Simulation summary

r2SCAN molecular dynamics gives one impact of a neutral 50 eV Ar atom on bare TiN(100) surface (at normal incidence, aim 0.1 Å from the highest Ti, passing 0.10 Å from Ti at depth 0.2 Å and 0.10 Å from N at depth 2.2 Å, slab at T = 0 K, depths relative to the highest host atom (positive below, negative above)) (remark: one trajectory, not a mean) a nearest-neighbor distance d_NN of the projectile at 0.8 fs of 4.25 Å, a nearest-neighbor distance d_NN of the projectile at 5 fs of 3.60 Å, a nearest-neighbor distance d_NN of the projectile at 9.2 fs of 2.95 Å, a nearest-neighbor distance d_NN of the projectile at 13.4 fs of 2.30 Å, a nearest-neighbor distance d_NN of the projectile at 17.7 fs of 1.67 Å and a nearest-neighbor distance d_NN of the projectile at 21.9 fs of 1.33 Å.
HSE06 hybrid DFT gives V_O near the Al2O3/InP(001) interface (In-terminated InP) (5.8 Å into the amorphous Al2O3 from interface 1, the upper cation-terminated (001) face of InP against Al2O3, total charge +1, reaction: H in the O vacancy → the vacancy + H on a nearby anion) (remark: one path at one site in one model; the products have a lower arrangement; not checked against measurements) an energy of the transition state relative to the final state of 0.16 eV and an energy of reaction (final minus initial state) of 2.12 eV.
r2SCAN on HSE06 geometries predicts that W on Hf's site next to a vacancy of O in HfZrO4 (space group Pc) (polar orthorhombic phase, Hf and Zr in alternate (001) planes, charge -1, spin 1/2, on the O site with 1 Hf and 2 Zr at a mean 2.11 Å, about C1 symmetry, nucleus: Hf with 7 O at 2.04 to 2.25 Å, 3.43 Å from the atom with the most spin) (remark: hardly checked against measurements for such a metal; this charge is never the stable one; the ground state is unsure; the isotropic part lacks core polarization) has a Hf-177 isotropic HFCC of 17.2 MHz and a ¹⁷⁷Hf dipolar HFC A_dip (A∥ = A_iso + 2A_dip) of 0.40 MHz.
RPBE//r2SCAN+rVV10 predicts that the etch step *La + *OH + HCl(g) → *La-Cl + H2O(g) (HCl turning OH into H2O) on hydroxylated hexagonal La2O3(0001), with 10.0 OH per nm² (in-plane cell area of 1.20 nm²) (remark: not checked against measurements; the surface has many forms, and lower ones may exist; the surface is metastable, as it has a lower form) has a ΔE (separated reactants → separated products) of -0.98 eV and a final-state energy relative to the separated reactants (products still adsorbed) of -0.94 eV.
r2SCAN meta-GGA predicts that a Ge dangling bond (backed by three Ge) near the interface of Al2O3 on Ge(001) (0.6 Å into the Ge from interface 2, the lower (001) face of Ge against Al2O3, total charge 0, reaction: Ge• + HCl → Ge-Cl + H) (remark: one path at one site in one model; not checked against measurements) has a reaction energy for infinitely separated reactants and products of 1.86 eV.
LAK ΔSCF on r2SCAN geometries predicts that an O atom (bonded to 3 Zr at 2.14 to 2.18 Å; 2.4 Å from the defect's centre; 3.9 Å into the amorphous ZrO2 from the electrode's outer plane) at an O vacancy (1.9 Å into the amorphous ZrO2 from the electrode's outer plane) in a stack of amorphous ZrO2 between TiN(001) electrodes with 5.2 more O per nm² (remark: atoms' shifts narrowly missed their lab check; one small model of the interface; a lower structure may be missing; the oxide's binding energies are probably too high) has an O 1s XPS peak position in binding energy (E_F = 0, calibrated to one measured peak) of 530.00 eV.
transition-state theory on PBEsol with r2SCAN+rVV10's prefactor predicts that a lone Al atom adsorbed on Cu(100) with both in-plane lattice constants expanded by 3% (remark: not checked against measurements) has an adatom hop rate per path along the easy diffusion direction at 25 °C of 620 s⁻¹, an adatom hop rate per path along the easy diffusion direction at 100 °C of 64000 s⁻¹, an adatom hop rate per path along the easy diffusion direction at 250 °C of 1.3e+07 s⁻¹ and an adatom hop rate per path along the easy diffusion direction at 400 °C of 2.4e+08 s⁻¹.
DFT (PBEsol) gives a single F adatom on the W(211) surface (remark: the same calculation in r2SCAN+rVV10 missed its lab check on barriers) a minimum activation energy for surface diffusion by hopping of 0.310 eV and an activation energy for surface diffusion by hopping, second-lowest-barrier direction of 1.457 eV.
r2SCAN-D4//ωB97X-D3(BJ) predicts that the gas-phase ligand exchange Rh(EtCp)(cod) + AlH3 → RhH(cod) + AlH2(EtCp) (cod: 1,5-cyclooctadiene) (remark: not checked against measurements) has an enthalpy change of the reaction at 298 K of 116.6 kJ/mol.
r2SCAN meta-GGA predicts that an O atom (bonded to 3 In and 1 Zn; 3.11 Å from the defect) at an O vacancy with one H 2.2 Å away (charge -1; as H on metal; the missing O was bonded to 2 In and 1 Zn; the metals nearest to the vacant site are Zn at 1.7 Å, In at 1.7 Å, In at 1.9 Å, Zn at 3.1 Å and Zn at 3.5 Å) in amorphous In-Zn mixed oxide with a molar In-to-Zn ratio of 1:1 (remark: such values missed their lab check; a learned potential made the glass; it may ionize in a larger cell; metals trap two of the electrons, and in HSE06 such forms are almost never as stable as charge +1) has a ¹⁷O quadrupole coupling constant (C_Q) of -2.00 MHz and an asymmetry parameter of the nuclear quadrupole interaction of 0.69.
RPBE//r2SCAN+rVV10 gives the reaction Hf(N2H4)* + N2H4(g) → Hf(N2H4)2* at a top Hf atom (originally bonded to 6 F) on HfF4 (100) surface (cell area 1.52 nm²) (remark: not checked against measurements) a ΔE_uptake of the ligand of -0.43 eV.
PBEsol on rescaled r2SCAN geometries predicts that the substitutional Ru-Cl pair (both on Mo sites) in molybdenum (Mo) (space group Im-3m, cubic) (supercell of 108 sites, pair 4.76 Å apart on sites 4.46 Å apart, no host atom adjacent to both) (remark: the same calculation in r2SCAN missed its lab check on indium's pairs in Cu and Ag) has a binding energy of the complex (positive if association is favoured) of 0.041 eV.
r2SCAN meta-GGA gives a Ge vacancy near the interface of coherently strained Si0.5Ge0.5 on a Si(001) substrate (2.1 Å into the Si0.5Ge0.5 from interface 1, at a site bonded to 4 Si, Fermi level at the VBM of Si0.5Ge0.5, against Ge) (remark: one site in one model; a nearby site is lower; a lower state of another sort isn't counted; not converged with the cell's size; not checked against measurements) a formation energy of the -2 charge state of 3.75 eV.
LAK with a full core hole on r2SCAN geometries predicts that an O atom (neighbours Ga at 1.83 Å (which has 4 O), Ga at 1.89 Å (5 O), Ga at 2.14 Å (5 O); 1.59 Å from the defect) at an O vacancy (charge +2; the missing O was bonded to 3 Ga; nearest metals Ga at 1.4 Å, Ga at 2.0 Å, Ga at 2.3 Å, Ga at 2.7 Å and Ga at 3.3 Å) in Ga2O3 (amorphous) (remark: such values missed their lab check; a learned potential made the glass) has a change in oxygen K-edge X-ray absorption onset energy from that of the same atom without the defect of -1.00 eV and an O K-edge XAS centroid shift vs. the same atom in the defect-free structure of -0.03 eV.
HSE06 hybrid DFT gives oxygen vacancy (V_O) in the vicinity of the SiO2/Ge(001) interface (1.7 Å from interface 2 in a-SiO2, coordinated by 2 Si) (remark: one site in one model) a M_tot (spin) for charge state 0 of 0.00 Bohr magnetons and a d_min(Si–Si) across the vacancy, q = 0 of 2.42 Å.
r2SCAN+rVV10 predicts that Ru_Te in free-standing monolayer 2H-MoTe2 has a favored charge state with the Fermi energy at the gap centre of 0.00 e.
DD-PBE0 on HSE06 geometries predicts that a complex of lanthanum incorporated on the aluminum sublattice and gallium incorporated on the aluminum sublattice in alpha-alumina (charge +1, spin 1/2, about C1 symmetry, nucleus: O with 3 Al at 1.87 to 2.00 Å and 1 O at 2.13 Å, with the most spin) has an isotropic hyperfine interaction with the oxygen-17 nucleus of -61.5 MHz, an A_dip(¹⁷O) (A∥ = A_iso + 2A_dip) of -101 MHz, a ¹⁷O quadrupolar coupling constant C_Q of -10.2 MHz and a net spin within the atom's Voronoi cell of 0.616 electrons.
HSE06 on r2SCAN geometries predicts that an O atom (bonded to 3 Ga at 1.83 to 1.93 Å) (the lower in coupling of 2 such) in amorphous Ga-Zn mixed oxide with a molar Ga-to-Zn ratio of 5:1 (undefected host, quenched structure no. 8) (remark: such values missed their lab check; a learned potential made the glass) has a ¹⁷O quadrupole coupling constant (C_Q) of 5.62 MHz.
r2SCAN meta-GGA predicts that Zn at the coincidence interface of Rh(111) with O-terminated α-quartz SiO2(0001) (substituting for Rh 1.4 Å from the interface plane, towards the SiO2, one solute atom per 0.81 nm², matched at 13:4 surface cells, rotated by 13.9°, SiO2 strained by -1.5% and -1.5%) (remark: not checked against measurements; an idealized interface, with no sites tried inside the SiO2) has a segregation energy relative to a substitutional site in bulk Rh (negative = favorable segregation) of -0.84 eV.
HSE06 ΔSCF on r2SCAN+rVV10 geometries gives a surface Hf atom (bonded to 6 O, and to N of the adsorbate; 1.0 Å below the adsorbate-free surface's top heavy atom) beside intact adsorbed N2H4 on bare monoclinic HfO2(001) (coverage 0.95 per nm²) (remark: its lab check passed, but had no case like this; the surface is metastable, as it has a lower form; less sure for a transition metal in a compound) a Hf 4f7/2 CLS relative to the substrate component of 0.10 eV.
RPBE//rev-vdW-DF2 predicts that the reaction SiH3CH2CHCH2* → SiH2CH2CHCH2* + H* on Ni/Si-terminated NiSi(010) (axes b < a < c) (remark: not checked against measurements) has an energy of reaction with all species adsorbed separately of -0.30 eV.
DFT-LDA predicts that polar orthorhombic (Pca21) HfO2 with Sc on 9.38% of the cation sites and V on 9.38% of the cation sites (stress-free, one quasi-random Hf26Sc3V3O64 cell, single domain, axis 1 the long one and 3 along the polarization as counted from fluorite) (remark: not checked against measurements; functionals disagree widely) has a d33,f (clamped film, along c) of -3.55 pm/V.
r2SCAN with HSE06 band edges predicts that Cd on Si's site in HfSiO4 (space group I41/amd) (remark: may be too deep; the host's gap may be too narrow; the carriers probably lie mostly on the host's atoms) has a (2+/+) CTL above the VBM of 0.86 eV and a (2+/+) CTL below the CBM of 6.38 eV.
HSE06 hybrid DFT predicts that ruthenium incorporated on the zirconium sublattice in monoclinic zirconia (charge +1, spin 3/2, about C1 symmetry, nucleus: Ru with 6 O at 1.87 to 2.06 Å, part of the defect and with the most spin) (remark: not checked against measurements) has a ¹⁰¹Ru NQCC (eQV_zz/h) of 59.2 MHz and a nuclear quadrupole coupling asymmetry η of 0.14.